Q: What does r²SCAN ΔSCF on r²SCAN+rVV10 geometries give for a surface Ti atom (bonded to 8 Si, and to C and Ru of the adsorbate; level with the adsorbate-free surface's top heavy atom; one of 2 alike) beside intact adsorbed RuCp2 on clean C54-TiSi2(001) (adsorbate coverage of 0.64 per nm²) (remark: its lab check passed, but had no case like this; the thin slab distorts; the surface is metastable, as it has a lower form; partly dissociated, with a bond stretched by over 18%; a bond of the surface opens)?
A: The ΔEB(Ti 2p3/2) relative to the substrate line is 0.64 eV, the ΔBE_initial(Ti 2p3/2) vs. substrate peak is 0.89 eV and the final-state relaxation term in BE(Ti 2p3/2) − BE(substrate Ti 2p3/2) is -0.25 eV.

Task: estimate the PBEsol ΔSCF on r²SCAN+rVV10 geometries result for a surface Ti atom (bonded to 5 O, and to N of the adsorbate; 0.3 Å below the adsorbate-free surface's top heavy atom) beside the adsorbed product of the step Ta(NMe2)5 → Ta(NMe2)4* + NMe2* on clean anatase TiO2(101) surface (adsorbate coverage of 0.86 per nm²) (remark: its lab check passed, but had no case like this; the product may have lower forms; less sure, as electrons probably drifted into a level that the hole pulls down; less sure for a transition metal in a compound).
Answer: ΔEB(Ti 2p3/2) relative to the substrate line -0.59 eV

Task: estimate the RPBE ΔSCF on r²SCAN+rVV10 geometries result for a surface Ti atom (bonded to 5 N, and to F of the adsorbate; 0.1 Å above the adsorbate-free surface's top heavy atom) beside reacted CF (split into C (on N and Ti) and F (on Ti)) on clean (100)-oriented TiN surface (adsorbate coverage of 0.86 per nm²) (remark: its lab check passed, but had no case like this; other products may be lower).
Answer: ΔEB(Ti 2p3/2) relative to the substrate line 0.78 eV